Calculated properties

With r2SCAN, we obtain for bcc Mo with interstitial C at its asymmetric 48.9° Σ51 grain boundary (1 -4 0)/(-10 -2 7) (position 1 in the MLIP stability order of 123 sites (most stable = 1), coverage of 0.81 solute atoms per nm²) (remark: not checked against measurements) an energy of segregation from the most favorable bulk Mo site (negative for exothermic segregation) of -2.60 eV.